Calculated properties

## tetragonal WCo2Ni (I-4m2), (100) surface plane, d_slab = 7.1 Å
HSE06 hybrid DFT results
electronic density of states near the Fermi level (within about 0.2 eV): 0.381 states/eV per atom
degree of spin polarisation around EF: 57.67 %
largest single-site spin moment (m_max): 2.038 Bohr magnetons

## rhombohedral CaSn2 (R-3m)
DFT (PBEsol) results
θD from elastic constants: 244.1 K

## tetragonal Mo2CoNi (P4/mmm)
PBEsol+DMFT results
maximum dynamically screened moment of a d shell in the paramagnetic state: 0.397 Bohr magnetons
max. d-shell μ_inst: 1.758 Bohr magnetons

## tetragonal HfPd5Zn (P4/mmm), neutral Pd interstitial, 28 atoms per supercell, pure elements as reference
rVV10+SOC results
remark: doubtful: it includes the strain energy of another functional's geometry
defect formation enthalpy ΔHf: 0.55 eV

## tetragonal RhAg8 (I4/mmm), (110) surface plane, d_slab = 12.0 Å
HSE12s results
remark: doubtful: it includes the strain energy of another functional's geometry
surface energy γ: 0.78 J/m^2

## cubic MgPtZn (F-43m)
r2SCAN meta-GGA results
remark: doubtful
electronic density of states near the Fermi level (within about 0.4 eV): 0.327 states/eV per atom
Hill shear modulus: 21.15 GPa
Hill Young's modulus EH: 59.03 GPa
stiffness matrix element C44: 19.23 GPa
Poisson's ratio (Voigt–Reuss–Hill average): 0.396
longitudinal sound velocity vl (polycrystalline): 3.785 km/s

## SrMg2Rh (R3m), neutral Rh vacancy, 32-atom cell
r2SCAN meta-GGA results
electronic density of states near the Fermi level (within about 0.4 eV): 0.505 states/eV per atom

## tetragonal MgLa2Y (P4mm), (110) surface plane, d_slab = 10.4 Å
HSE06 hybrid DFT results
theoretical electronic band gap: 0.00 eV

## tetrataenite (FeNi), (110) surface plane, d_slab = 3.5 Å
DFT-LDA results
net magnetic moment μ: 1.77 μB per atom

## γ-TiAl (P4/mmm), Na substituting for Ti, 1 in 16
HSE06 hybrid DFT results
energy of substitution: 2.29 eV

## tetragonal ordered Hf2Ge0.5Si0.5 (P4/mcc), (101) surface plane, d_slab = 4.1 Å
r2SCAN meta-GGA results
mean nearest-neighbor separation: 2.729 angstrom
slab thickness d between the centres of the outermost atoms: 2.826 angstrom
shortest interatomic distance d_min: 2.566 angstrom

## monoclinic ordered AlAs0.5Sb0.5 (Pm)
DD-RSH-CAM results
theoretical largest energy gap near the Fermi level: 1.246 eV
theoretical HOMO-LUMO gap: 1.246 eV